Relaxed structures from a DFT study of Ga on Si's site near the interface of SiO2 on the polar faces of GaN

They can include metastable forms and reference structures, such as a clean host or a free molecule. Learned potentials proposed many of the starting structures, and made any amorphous part.

A periodic cell (Ga80H6N75O73Si32, charge +1), relaxed in r2SCAN:
266
Lattice="11.4786 0 0 -0.4415 11.4701 0 0.483 -0.349 25.1699" pbc="T T T"
N 8.573 7.226 0.502
N 4.638 11.121 0.621
N 9.417 4.153 0.688
N 6.268 4.973 0.716
N 0.144 6.485 0.736
N 5.507 8.024 0.733
N 1.964 0.408 0.804
N 1.061 3.45 0.822
N 3.202 5.798 0.809
N 2.461 8.644 0.803
N 10.795 9.544 0.833
N 10.381 1.144 0.88
N 7.247 1.939 0.861
N 7.782 10.328 0.859
N 4.169 2.738 0.972
Ga 8.075 5.439 1.259
Ga 10.308 7.737 1.332
Ga 4.255 9.355 1.325
Ga 1.092 10.067 1.332
Ga 6.812 0.123 1.375
Ga 3.787 0.886 1.376
Ga 9.04 2.4 1.426
Ga 2.808 3.984 1.446
Ga 11.149 4.714 1.353
Ga 5.04 6.274 1.418
Ga 7.26 8.528 1.367
Ga 0.629 1.666 1.475
Ga 5.946 3.237 1.472
Ga 9.516 10.862 1.508
Ga 1.813 6.951 1.566
N 8.109 5.492 3.246
N 6.809 0.118 3.338
N 3.73 0.887 3.34
N 11.192 4.709 3.316
N 10.304 7.763 3.294
N 7.249 8.525 3.313
N 4.159 9.315 3.297
N 1.089 10.046 3.283
N 0.641 1.659 3.395
N 9.008 2.417 3.373
N 5.927 3.199 3.399
N 2.81 3.972 3.372
N 5.02 6.254 3.352
N 1.913 7.007 3.444
N 9.478 10.827 3.424
Ga 1.967 0.368 3.981
Ga 10.344 1.156 4.031
Ga 7.239 1.901 4.003
Ga 4.145 2.679 4.001
Ga 1.043 3.455 4.006
Ga 9.417 4.22 3.966
Ga 6.365 4.991 3.993
Ga 3.277 5.735 4.03
Ga 0.121 6.483 4.013
Ga 8.55 7.248 3.977
Ga 5.476 8.039 3.982
Ga 2.41 8.814 4.003
Ga 10.799 9.53 3.984
Ga 7.689 10.312 3.991
Ga 4.606 11.087 3.994
N 1.935 0.367 5.927
N 7.216 1.907 5.939
N 4.122 2.685 5.949
N 1.036 3.446 5.935
N 9.411 4.229 5.915
N 6.35 4.991 5.936
N 0.152 6.497 5.949
N 8.546 7.261 5.928
N 5.472 8.035 5.936
N 2.393 8.818 5.942
N 10.795 9.543 5.926
N 7.68 10.313 5.94
N 4.591 11.083 5.945
N 10.331 1.151 5.972
N 3.276 5.742 5.952
Ga 1.945 7.021 6.548
Ga 6.802 0.123 6.587
Ga 3.693 0.885 6.57
Ga 0.635 1.658 6.588
Ga 8.979 2.437 6.551
Ga 5.901 3.205 6.57
Ga 2.788 3.971 6.587
Ga 11.18 4.7 6.574
Ga 8.096 5.49 6.619
Ga 5.035 6.255 6.614
Ga 10.303 7.781 6.584
Ga 7.233 8.537 6.604
Ga 4.16 9.303 6.608
Ga 1.057 10.072 6.615
Ga 9.457 10.81 6.568
N 6.801 0.125 8.536
N 3.674 0.888 8.515
N 0.64 1.654 8.541
N 8.957 2.438 8.477
N 5.878 3.215 8.513
N 2.747 3.993 8.518
N 11.172 4.694 8.508
N 1.96 7.028 8.467
N 10.296 7.783 8.524
N 9.469 10.799 8.511
N 8.067 5.489 8.578
N 5.027 6.257 8.565
N 7.234 8.543 8.56
N 4.164 9.3 8.569
N 1.05 10.078 8.581
Ga 10.301 1.159 9.043
Ga 0.191 6.503 9.038
Ga 7.198 1.933 9.146
Ga 4.083 2.713 9.078
Ga 4.578 11.119 9.139
Ga 1.009 3.443 9.22
Ga 9.403 4.2 9.165
Ga 3.25 5.756 9.206
Ga 8.544 7.266 9.228
Ga 5.495 8.013 9.238
Ga 2.373 8.779 9.17
Ga 10.776 9.53 9.237
Ga 7.709 10.328 9.191
Ga 1.942 0.384 9.251
Ga 6.296 4.969 9.269
N 10.261 1.172 10.92
N 0.249 6.507 10.903
N 4.009 2.748 10.955
N 7.149 1.943 11.089
N 9.38 4.191 11.103
N 3.254 5.754 11.123
N 2.407 8.784 11.113
N 7.765 10.354 11.134
N 4.556 11.143 11.107
N 0.925 3.421 11.24
N 8.535 7.253 11.196
N 5.51 8.039 11.25
N 1.952 0.395 11.309
N 6.233 4.947 11.28
N 10.808 9.473 11.257
Ga 4.16 9.337 11.507
Ga 11.127 4.834 11.647
Ga 6.82 0.147 11.71
Ga 0.46 1.565 11.722
Ga 8.941 2.399 11.693
Ga 5.743 3.107 11.732
Ga 10.372 7.584 11.704
Ga 9.557 10.891 11.711
Ga 3.776 1.036 11.754
Ga 2.749 3.989 11.81
Ga 8.036 5.438 11.794
Ga 1.924 6.986 11.817
Ga 7.296 8.6 11.901
Ga 1.111 10.015 11.914
Ga 4.929 6.264 11.999
O 10.63 6.045 13.094
O 10.927 0.279 13.228
O 4.911 2.017 13.193
H 2.781 3.937 13.332
H 1.72 6.897 13.324
O 8.901 1.946 13.447
O 6.16 11.226 13.429
O 8.171 5.312 13.585
O 1.42 9.677 13.65
O 7.43 8.895 13.696
O 4.76 6.437 13.821
Si 9.784 0.889 14.282
Si 9.593 5.574 14.273
Si 7.042 10.303 14.406
Si 4.954 2.398 14.794
O 8.435 11.102 14.785
O 6.023 3.633 14.885
Si 2.325 9.48 14.948
O 3.503 10.617 14.899
O 10.12 4.222 14.96
O 3.075 8.052 15.054
Si 3.89 6.657 15.169
O 3.483 2.843 15.29
O 2.806 5.434 15.32
O 9.598 6.799 15.331
O 10.538 1.65 15.493
O 5.442 1.163 15.7
O 0.957 3.458 15.656
O 6.036 10.165 15.686
Si 10.868 3.178 15.934
Si 2.476 3.959 15.895
Si 4.698 11.051 15.915
O 7.319 5.816 16.06
Si 6.742 4.286 16.187
O 1.422 9.69 16.261
Si 8.461 6.923 16.462
O 4.739 6.727 16.594
O 8.081 8.493 16.648
O 7.883 3.269 16.704
O 10.318 9.962 16.736
O 5.597 4.385 17.338
Si 0.292 9.595 17.376
Si 8.877 9.676 17.431
O 4.158 10.832 17.425
O 10.335 3.345 17.475
O 2.638 4.006 17.481
O 7.915 10.957 17.651
Si 5.21 5.863 17.907
O 9.036 6.475 17.908
Si 8.805 3.178 18.044
O 0.211 8.072 17.973
O 0.684 10.687 18.527
O 8.572 1.787 18.816
O 6.53 6.356 18.773
Si 4.769 -0.068 18.922
Si 2.624 4.822 18.852
O 3.975 5.725 18.947
O 9.299 9.241 18.948
Si 7.886 0.335 18.963
O 1.319 5.782 18.974
O 6.293 0.419 19.104
O 8.331 4.322 19.101
Si 8.085 5.925 19.098
O 3.834 1.238 19.161
Si 0.832 7.297 19.25
O 2.168 8.157 19.578
O 2.612 3.647 19.947
O 3.931 10.168 19.933
Si 1.018 -0.22 20.044
O 1.503 1.304 20.246
Si 2.929 2.09 20.212
Si 9.28 10.101 20.325
O 7.973 11.041 20.304
O 8.612 6.54 20.501
O 11.223 7.246 20.487
O 10.533 11.099 20.535
Si 2.725 9.297 20.557
O 1.525 10.31 20.977
Si 9.789 7.382 21.23
O 9.339 8.926 21.426
O 3.742 2.167 21.598
O 3.035 8.468 21.935
O 5.653 0.545 22.479
Si 4.741 1.81 22.791
O 9.854 6.85 22.813
O 5.28 9.06 23.228
Si 2.216 8.584 23.296
O 5.488 3.109 23.442
O 0.826 7.817 23.411
O 2.302 5.376 23.517
O 7.297 6.348 23.534
O 1.187 0.845 23.59
O 9.992 2.138 23.593
O 8.407 4.137 23.573
O 11.098 4.574 23.564
O 4.952 5.962 23.619
Ga 5.575 10.751 23.718
O 7.8 -0.304 23.832
O 8.122 8.58 23.813
O 2.242 10.094 23.827
O 9.927 10.493 23.825
Ga 6.648 4.502 23.905
Ga 0.61 6.03 23.907
Si 8.703 7.06 23.931
Ga 5.939 7.596 23.926
O 3.727 1.167 23.956
Si 9.857 3.665 24.027
Ga 10.94 0.729 24.082
Si 2.477 0.192 24.217
Si 3.534 5.901 24.322
Si 8.443 10.106 24.264
O 3.149 7.746 24.548
H 7.753 1.565 25.006
H 1.551 3.071 24.968
H 11.193 9.266 24.983
H 4.704 2.458 25.127

A periodic cell (Ga80H6N75O73Si32, charge +1), relaxed in r2SCAN:
266
Lattice="11.4786 0 0 -0.4415 11.4701 0 0.483 -0.349 25.1699" pbc="T T T"
N 8.588 7.216 0.506
N 9.43 4.126 0.66
N 6.289 4.916 0.709
N 0.173 6.445 0.725
N 5.48 7.998 0.657
N 1.999 0.366 0.83
N 1.077 3.423 0.821
N 3.246 5.761 0.766
N 7.766 10.353 0.835
N 10.417 1.123 0.875
N 7.254 1.897 0.851
N 4.159 2.679 0.949
N 10.812 9.534 0.862
N 4.623 11.052 0.967
Ga 8.085 5.413 1.234
N 2.399 8.749 1.192
Ga 11.164 4.688 1.347
Ga 10.337 7.711 1.309
Ga 7.241 8.523 1.308
Ga 6.808 0.103 1.413
Ga 9.056 2.374 1.397
Ga 2.829 3.974 1.422
Ga 5.053 6.234 1.375
Ga 4.203 9.269 1.359
Ga 3.773 0.858 1.458
Ga 0.669 1.638 1.464
Ga 5.941 3.191 1.458
Ga 1.874 6.963 1.481
Ga 1.091 10.065 1.466
Ga 9.517 10.845 1.494
N 8.111 5.475 3.232
N 11.188 4.692 3.312
N 5.028 6.239 3.328
N 10.307 7.752 3.288
N 7.241 8.517 3.278
N 6.817 0.114 3.385
N 3.708 0.888 3.422
N 0.639 1.653 3.397
N 9.007 2.404 3.356
N 5.921 3.178 3.394
N 2.817 3.959 3.361
N 1.913 6.976 3.426
N 4.159 9.287 3.394
N 1.045 10.072 3.421
N 9.461 10.816 3.419
Ga 8.549 7.236 3.945
Ga 1.944 0.38 4.044
Ga 10.34 1.146 4.019
Ga 7.245 1.9 4.008
Ga 4.143 2.684 4.018
Ga 1.046 3.448 3.995
Ga 9.416 4.206 3.951
Ga 6.367 4.974 3.97
Ga 3.278 5.725 4.008
Ga 0.125 6.469 3.987
Ga 5.495 8.003 3.984
Ga 2.377 8.785 4.005
Ga 10.763 9.518 4.011
Ga 7.684 10.293 3.992
Ga 4.606 11.084 4.007
N 7.21 1.905 5.948
N 1.03 3.442 5.933
N 9.404 4.222 5.909
N 6.343 4.983 5.924
N 3.27 5.736 5.944
N 0.145 6.492 5.939
N 8.536 7.254 5.912
N 5.469 8.024 5.943
N 7.672 10.302 5.947
N 1.923 0.37 5.982
N 10.322 1.146 5.97
N 4.118 2.685 5.969
N 2.379 8.806 5.963
N 10.771 9.535 5.954
N 4.583 11.077 5.968
Ga 8.975 2.434 6.55
Ga 1.935 7.008 6.545
Ga 6.798 0.118 6.588
Ga 3.689 0.885 6.585
Ga 0.617 1.663 6.601
Ga 5.899 3.204 6.572
Ga 2.779 3.969 6.584
Ga 11.173 4.697 6.562
Ga 8.088 5.485 6.604
Ga 5.027 6.242 6.607
Ga 10.291 7.766 6.58
Ga 7.231 8.529 6.605
Ga 4.149 9.292 6.609
Ga 1.042 10.062 6.623
Ga 9.444 10.81 6.577
N 6.792 0.124 8.542
N 3.665 0.889 8.53
N 8.947 2.438 8.479
N 5.87 3.216 8.518
N 2.736 3.994 8.521
N 11.161 4.694 8.505
N 1.949 7.023 8.471
N 10.283 7.778 8.526
N 9.455 10.802 8.523
N 0.625 1.658 8.555
N 8.057 5.489 8.572
N 5.014 6.255 8.565
N 7.224 8.541 8.564
N 4.154 9.297 8.575
N 1.037 10.075 8.593
Ga 0.178 6.501 9.037
Ga 10.287 1.16 9.052
Ga 7.188 1.933 9.148
Ga 4.074 2.715 9.078
Ga 4.569 11.117 9.142
Ga 0.996 3.447 9.221
Ga 9.392 4.202 9.161
Ga 3.239 5.755 9.204
Ga 8.532 7.264 9.229
Ga 5.485 8.011 9.239
Ga 2.361 8.777 9.169
Ga 10.761 9.528 9.238
Ga 7.696 10.327 9.197
Ga 1.928 0.384 9.254
Ga 6.289 4.97 9.268
N 10.245 1.176 10.929
N 0.237 6.512 10.905
N 3.994 2.753 10.955
N 7.136 1.947 11.092
N 9.368 4.196 11.102
N 3.242 5.758 11.127
N 2.394 8.786 11.115
N 7.75 10.357 11.143
N 4.542 11.146 11.113
N 0.913 3.427 11.246
N 8.521 7.258 11.201
N 1.938 0.399 11.314
N 6.222 4.953 11.281
N 5.497 8.04 11.254
N 10.791 9.476 11.259
Ga 4.147 9.34 11.51
Ga 6.806 0.152 11.713
Ga 0.446 1.569 11.725
Ga 8.927 2.405 11.697
Ga 5.73 3.114 11.731
Ga 11.112 4.838 11.65
Ga 10.358 7.589 11.706
Ga 9.543 10.895 11.72
Ga 3.762 1.041 11.753
Ga 2.736 3.992 11.809
Ga 8.024 5.441 11.796
Ga 1.911 6.992 11.811
Ga 7.28 8.605 11.911
Ga 1.095 10.018 11.909
Ga 4.919 6.268 12.005
O 10.622 6.052 13.096
O 10.903 0.28 13.239
O 4.89 2.05 13.194
H 2.769 3.949 13.335
H 1.711 6.902 13.323
O 6.136 11.243 13.433
O 8.886 1.96 13.453
O 8.162 5.317 13.587
O 1.39 9.67 13.644
O 7.393 8.908 13.706
O 4.736 6.436 13.825
Si 9.764 0.899 14.29
Si 9.582 5.584 14.277
Si 7.011 10.319 14.415
Si 4.938 2.435 14.794
O 8.405 11.117 14.792
O 6.011 3.663 14.889
Si 2.309 9.495 14.936
O 3.483 10.638 14.862
O 10.114 4.237 14.969
O 3.065 8.069 15.046
Si 3.874 6.673 15.177
O 3.472 2.877 15.309
O 2.785 5.454 15.35
O 9.581 6.817 15.325
O 10.522 1.663 15.498
O 5.434 1.191 15.678
O 0.946 3.469 15.686
O 6 10.192 15.697
Si 10.855 3.189 15.946
Si 2.461 3.98 15.933
Si 4.661 11.088 15.895
O 7.309 5.832 16.06
Si 6.727 4.306 16.197
O 1.414 9.717 16.25
Si 8.447 6.943 16.459
O 4.732 6.755 16.594
O 8.056 8.512 16.637
O 7.862 3.284 16.721
O 10.295 9.974 16.686
O 5.579 4.412 17.344
Si 0.264 9.617 17.345
Si 8.864 9.701 17.4
O 4.07 10.923 17.39
O 10.318 3.358 17.484
O 2.618 4.023 17.522
O 7.92 10.995 17.629
Si 5.2 5.894 17.911
O 9.025 6.498 17.904
O 0.174 8.089 17.928
Si 8.79 3.2 18.058
O 0.62 10.732 18.485
O 8.566 1.805 18.838
O 6.523 6.386 18.77
Si 4.727 0.014 18.887
Si 7.86 0.361 18.932
Si 2.618 4.859 18.886
O 9.283 9.277 18.92
O 6.27 0.46 19.012
O 1.316 5.827 18.991
O 3.966 5.768 18.952
O 8.32 4.349 19.108
Si 8.077 5.954 19.102
O 3.831 1.327 19.2
Si 0.803 7.344 19.223
O 2.116 8.247 19.513
O 3.904 10.237 19.875
Si 0.962 -0.147 19.993
O 2.641 3.709 20.012
O 1.442 1.383 20.175
Si 2.889 2.133 20.261
Si 9.25 10.13 20.297
O 7.886 11.02 20.292
O 8.601 6.579 20.498
O 11.195 7.311 20.453
Si 2.674 9.386 20.493
O 10.468 11.171 20.482
O 1.487 10.406 20.922
Si 9.777 7.422 21.23
O 9.309 8.971 21.407
O 3.612 2.107 21.705
O 3.081 8.592 21.826
O 5.683 0.514 21.93
Ga 5.961 10.537 22.631
Si 4.785 1.621 22.697
O 5.581 8.835 22.741
O 9.865 6.905 22.797
O 1.023 7.607 23.337
Si 2.432 8.36 23.267
O 5.596 2.812 23.438
O 8.37 3.943 23.54
O 11.015 4.62 23.507
O 1.342 0.637 23.587
O 10.165 2.112 23.56
O 2.349 5.012 23.591
O 5.099 5.568 23.562
O 7.353 6.302 23.562
O 7.303 11.093 23.694
Ga 5.866 7.452 23.837
O 8.157 8.582 23.835
O 9.915 10.52 23.82
O 3.983 0.746 23.87
Ga 6.633 4.372 23.882
Ga 0.732 5.885 23.904
Si 8.723 7.067 23.929
Si 9.864 3.619 23.993
O 2.341 9.82 23.984
Ga 11.082 0.694 24.08
O 3.525 7.388 24.061
Si 2.618 -0.048 24.235
Si 3.623 5.718 24.2
Si 8.438 10.113 24.248
H 7.713 1.525 24.996
H 1.586 3.067 24.966
H 11.283 9.266 25.01
H 4.715 2.336 25.098

A periodic cell (Ga80H6N75O73Si32, net moment 1 μB), relaxed in r2SCAN:
266
Lattice="11.4786 0 0 -0.4415 11.4701 0 0.483 -0.349 25.1699" pbc="T T T"
N 8.503 7.219 0.517
N 5.433 8.078 0.592
N 2.322 8.804 0.572
N 9.399 4.164 0.656
N 6.268 4.918 0.702
N 3.245 5.785 0.686
N 0.129 6.466 0.711
N 1.941 0.45 0.829
N 7.208 1.931 0.838
N 1.037 3.467 0.819
N 10.73 9.555 0.818
N 7.729 10.399 0.82
N 10.369 1.167 0.869
N 4.115 2.725 0.913
N 4.561 11.093 1.017
Ga 8.043 5.433 1.238
Ga 11.134 4.726 1.342
Ga 5.035 6.277 1.293
Ga 1.875 7.055 1.316
Ga 10.282 7.73 1.262
Ga 7.185 8.564 1.282
Ga 4.068 9.245 1.281
Ga 1.063 10.07 1.304
Ga 6.802 0.145 1.402
Ga 3.679 0.943 1.445
Ga 9.01 2.414 1.381
Ga 2.792 4.032 1.384
Ga 0.614 1.693 1.464
Ga 5.891 3.216 1.46
Ga 9.485 10.88 1.472
N 8.079 5.498 3.231
N 10.27 7.778 3.249
N 8.966 2.434 3.344
N 2.786 3.993 3.331
N 11.158 4.72 3.304
N 5.004 6.277 3.268
N 1.9 7.04 3.284
N 7.205 8.549 3.254
N 4.107 9.311 3.278
N 1.03 10.082 3.291
N 6.774 0.137 3.357
N 3.676 0.918 3.393
N 0.601 1.683 3.394
N 5.881 3.203 3.39
N 9.431 10.847 3.398
Ga 9.387 4.236 3.939
Ga 6.326 5.011 3.942
Ga 3.242 5.78 3.933
Ga 0.124 6.515 3.913
Ga 8.518 7.267 3.915
Ga 5.441 8.048 3.93
Ga 2.345 8.819 3.945
Ga 10.756 9.545 3.945
Ga 1.905 0.379 3.984
Ga 10.303 1.175 4
Ga 7.205 1.924 3.993
Ga 4.102 2.714 4.001
Ga 1.021 3.479 3.973
Ga 7.654 10.317 3.966
Ga 4.558 11.088 3.969
N 1.898 0.385 5.933
N 7.183 1.925 5.932
N 1.01 3.466 5.913
N 9.379 4.243 5.897
N 6.314 5.007 5.902
N 3.244 5.767 5.885
N 0.131 6.52 5.883
N 8.512 7.279 5.888
N 5.441 8.05 5.901
N 2.355 8.831 5.907
N 10.753 9.559 5.903
N 7.645 10.326 5.923
N 4.556 11.095 5.932
N 10.295 1.167 5.953
N 4.091 2.707 5.95
Ga 3.66 0.902 6.55
Ga 8.949 2.454 6.53
Ga 5.871 3.227 6.55
Ga 11.154 4.729 6.523
Ga 1.915 7.035 6.502
Ga 10.275 7.79 6.534
Ga 9.423 10.825 6.542
Ga 6.767 0.135 6.562
Ga 0.599 1.68 6.563
Ga 2.759 4.003 6.55
Ga 8.062 5.51 6.576
Ga 4.997 6.271 6.567
Ga 7.201 8.549 6.57
Ga 4.122 9.312 6.571
Ga 1.019 10.082 6.58
N 1.933 7.041 8.433
N 6.772 0.139 8.522
N 3.648 0.904 8.504
N 0.609 1.671 8.524
N 8.927 2.452 8.461
N 5.852 3.231 8.5
N 2.723 4.012 8.492
N 11.144 4.713 8.472
N 8.038 5.508 8.549
N 4.996 6.271 8.534
N 10.266 7.795 8.491
N 7.204 8.557 8.539
N 4.134 9.313 8.548
N 9.438 10.813 8.496
N 1.02 10.09 8.558
Ga 10.272 1.173 9.02
Ga 0.163 6.519 9.003
Ga 7.169 1.948 9.13
Ga 4.055 2.731 9.057
Ga 9.376 4.219 9.13
Ga 2.34 8.791 9.139
Ga 4.551 11.132 9.12
Ga 1.912 0.396 9.221
Ga 0.981 3.464 9.182
Ga 6.27 4.986 9.24
Ga 3.221 5.772 9.178
Ga 8.516 7.282 9.2
Ga 5.466 8.025 9.208
Ga 10.748 9.542 9.206
Ga 7.678 10.341 9.172
N 10.235 1.184 10.902
N 3.986 2.762 10.942
N 0.223 6.52 10.874
N 7.124 1.956 11.081
N 9.355 4.204 11.073
N 3.229 5.767 11.101
N 2.375 8.796 11.09
N 7.738 10.367 11.124
N 4.534 11.154 11.104
N 0.904 3.435 11.208
N 8.508 7.27 11.184
N 5.485 8.05 11.234
N 10.788 9.485 11.242
N 1.928 0.405 11.29
N 6.214 4.96 11.259
Ga 4.129 9.343 11.478
Ga 11.104 4.842 11.614
Ga 6.796 0.16 11.706
Ga 3.748 1.05 11.734
Ga 0.44 1.581 11.685
Ga 8.919 2.414 11.674
Ga 5.719 3.122 11.721
Ga 10.349 7.597 11.671
Ga 9.535 10.903 11.69
Ga 2.722 4.003 11.794
Ga 8.017 5.449 11.775
Ga 1.897 6.998 11.79
Ga 7.268 8.62 11.898
Ga 1.091 10.028 11.909
Ga 4.908 6.271 11.974
O 10.632 6.027 13.077
O 10.914 0.282 13.207
O 4.873 2.06 13.203
H 2.732 3.951 13.319
H 1.697 6.925 13.3
O 6.61 -0.168 13.445
O 8.916 1.979 13.437
O 8.173 5.311 13.568
O 7.376 8.942 13.697
O 1.441 9.719 13.652
O 4.762 6.389 13.803
Si 9.79 0.91 14.267
Si 9.595 5.571 14.259
Si 7.028 10.357 14.42
Si 4.938 2.434 14.806
O 8.441 11.13 14.792
O 6.044 3.638 14.894
Si 2.352 9.491 14.944
O 3.509 10.646 14.928
O 10.106 4.236 14.994
O 3.133 8.074 14.987
Si 3.914 6.666 15.154
O 3.486 2.909 15.333
O 9.609 6.815 15.301
O 2.803 5.478 15.368
O 10.566 1.665 15.471
O 5.413 1.203 15.724
O 0.957 3.5 15.715
O 6.043 10.238 15.724
Si 10.869 3.187 15.953
Si 2.475 4.008 15.963
Si 4.681 11.094 15.962
O 7.376 5.788 16.066
Si 6.764 4.272 16.202
O 1.476 9.624 16.285
Si 8.504 6.912 16.466
O 4.791 6.758 16.562
O 7.87 3.228 16.748
O 8.123 8.484 16.669
O 10.42 9.853 16.829
O 5.61 4.41 17.338
O 10.327 3.31 17.495
Si 0.421 9.609 17.477
Si 8.954 9.625 17.479
O 4.11 10.883 17.463
O 2.623 4.062 17.553
O 8.053 10.954 17.697
Si 5.26 5.906 17.886
O 9.105 6.461 17.901
Si 8.803 3.161 18.082
O 0.474 8.179 18.257
O 0.783 10.823 18.505
O 6.594 6.397 18.723
O 8.57 1.777 18.887
Si 2.713 4.859 18.939
O 4.045 5.793 18.941
Si 4.771 -0.081 18.987
Si 7.925 0.302 18.985
O 9.302 9.178 19.007
O 6.337 0.32 19.055
O 8.348 4.333 19.113
Si 8.132 5.945 19.099
O 1.428 5.822 19.153
O 3.914 1.257 19.307
Si 0.963 7.321 19.546
Si 1.055 -0.118 20.034
O 2.811 3.69 20.035
O 3.928 10.149 19.973
O 1.516 1.416 20.25
O 2.244 8.075 20.175
Si 2.993 2.119 20.345
Si 9.33 10.077 20.354
O 7.948 10.97 20.371
O 10.533 11.149 20.437
O 8.615 6.577 20.5
O 11.221 7.179 20.617
Si 2.778 9.426 20.885
O 1.527 10.453 21.012
Si 9.78 7.363 21.312
O 9.416 8.944 21.481
O 5.655 0.419 21.809
O 3.705 2.123 21.794
O 5.931 8.743 22.346
Ga 6.113 10.477 22.343
O 3.272 9.069 22.368
Si 4.86 1.48 22.731
O 9.778 6.818 22.863
O 5.032 5.012 23.404
O 1.226 7.556 23.448
O 5.827 2.484 23.542
O 8.398 4.177 23.52
O 11.074 4.562 23.493
O 9.961 2.137 23.581
O 2.329 4.929 23.592
O 7.166 6.369 23.591
O 1.298 0.986 23.653
Ga 5.773 7.61 23.728
Si 2.522 8.471 23.749
O 7.187 11.045 23.694
O 3.972 0.594 23.842
O 3.852 7.198 23.774
O 9.848 10.633 23.773
Ga 6.617 4.244 23.884
Ga 0.769 5.857 23.906
Si 8.594 7.039 23.95
O 8.204 8.603 23.856
Si 9.841 3.679 23.992
O 1.764 9.974 23.993
Ga 11.019 0.798 24.073
Si 3.704 5.549 24.066
Si 2.477 0.069 24.222
Si 8.401 10.149 24.232
H 7.642 1.564 24.983
H 1.538 3.092 24.964
H 11.203 9.295 24.967
H 4.727 2.367 25.064
